Calculated properties

Ru11Ni (space group P-6m2) / PET-OMat-S (machine-learned potential) / bulk modulus 283 GPa
orthorhombic NbGaPb<sub>2</sub>O<sub>6</sub> (space group Amm2) / r2SCAN meta-GGA / bulk modulus 122 GPa
rhombohedral ordered Zn<sub>0.5</sub>Hg<sub>0.5</sub>S<sub>0.75</sub>Se<sub>0.25</sub> (space group R3m) / MACE-MPA-0 (machine-learned potential) / bulk modulus 54 GPa
ScCd (space group Pm-3m), on the lattice of ScPt / SevenNet-l3i5 (machine-learned potential) / bulk modulus 171 GPa
TiN / DFT (PBE) / bulk modulus 276 GPa [lab value: bulk modulus 292 GPa]
cubic Te (space group Pm-3m) / DFT (PBEsol) / bulk modulus 58 GPa [lab value: Te (P3121): bulk modulus 23 GPa (298 K)]
Au / r2SCAN+rVV10 / bulk modulus 165 GPa [lab value: bulk modulus 180 GPa (fcc)]
trigonal NbTi<sub>2</sub>CN<sub>2</sub> (space group P3m1) / SevenNet-l3i5 (machine-learned potential) / bulk modulus 287 GPa